Simulation summary

Calculations on Ru₃Ni₃Ge₂Si₂ (Cm) (+1% biaxial strain in the (010) plane) with SevenNet-l3i5 (machine-learned potential) yield a strain energy Es of 0.990 meV atom⁻¹ and a mean in-plane normal stress in the tension-positive convention of 1.085 GPa.